formula	symmetry	system	theory	VBM depth below vacuum [eV]
monoclinic barium titanium oxide	P21/m	(001) surface, 6.3 Å thick film	hybrid DFT (HSE06)	6.1
monoclinic In4NP2As	Cm	(010) surface, 10.1 Å thick film	hybrid DFT (HSE06)	5.5